Computed values

r2SCAN, against HSE06's band edges run on Pb3CdBr8 in P63mc, Tl_{Pb} defect finished: deepest defect level measured from the nearest band edge = 1.37 eV, EA − EV = 1.37 eV, classical barrier for nonradiative carrier capture = 0.55 eV, E_peak of the acceptor emission = 1.44 eV
a hydrogen-like model (on r2SCAN+rVV10's band mass) run on Zn4Te3Se in P-43m, Li_{Zn} defect (remark: a hydrogen-like estimate) finished: deepest defect level measured from the nearest band edge = 0.08 eV, dopant acceptor ionisation energy from the valence-band edge = 0.08 eV
r2SCAN+rVV10, against HSE06's band edges run on LiAgSiS3 in P21/c, P_{S} defect finished: deepest defect level measured from the nearest band edge = 1.31 eV, EA − EV = 1.31 eV, classical barrier for nonradiative carrier capture = 3.26 eV
r2SCAN+rVV10, against HSE06's band edges run on B2SeS in Cm, H_{i} defect finished: deepest defect level measured from the nearest band edge = 1.29 eV, donor ionization energy = 1.29 eV, EA − EV = 1.72 eV, formation energy of interstitial H⁺ with the Fermi level at the valence band maximum = 1.13 eV
r2SCAN+rVV10, against HSE06's band edges run on B2AsP in P-4m2, H_{i} defect finished: deepest defect level measured from the nearest band edge = 0.67 eV, donor ionization energy = 1.13 eV, EA − EV = 1.48 eV, formation energy of interstitial H⁺ with the Fermi level at the valence band maximum = 2.34 eV
r2SCAN, against HSE06's band edges run on Li2ScO2F in Pmmn, O vacancy finished: deepest defect level measured from the nearest band edge = 2.98 eV
r2SCAN, against HSE06's band edges run on MgB2C2 in Cmce, Be_{B} defect finished: deepest defect level measured from the nearest band edge = 0.33 eV, dopant acceptor ionisation energy from the valence-band edge = 0.33 eV
r2SCAN+rVV10, against HSE06's band edges run on AgCdBeAlS4 in I-4, Pd_{Ag} defect finished: deepest defect level measured from the nearest band edge = 1.11 eV, donor ionization energy = 2.51 eV, EA − EV = 2.11 eV, classical barrier for nonradiative carrier capture = 1.06 eV, E_peak of the acceptor emission = 1.54 eV
a hydrogen-like model (on r2SCAN's band mass) run on Cu2CdSiTeSe3 in Cm, Al_{Si} defect (remark: a hydrogen-like estimate) finished: deepest defect level measured from the nearest band edge = 0.06 eV, dopant acceptor ionisation energy from the valence-band edge = 0.06 eV
r2SCAN+rVV10, against HSE06's band edges run on GaS2 in P-1, Zn_{Ga} defect finished: deepest defect level measured from the nearest band edge = 1.01 eV, dopant acceptor ionisation energy from the valence-band edge = 1.01 eV
r2SCAN+rVV10, against HSE06's band edges run on Zn3Te2Se in Cc, Sb on Te's site finished: deepest defect level measured from the nearest band edge = 0.56 eV, EA − EV = 0.56 eV
r2SCAN, against HSE06's band edges run on Cs3RbTlAl3S8 in P-1, Be_{Al} defect finished: deepest defect level measured from the nearest band edge = 1.30 eV, EA − EV = 1.30 eV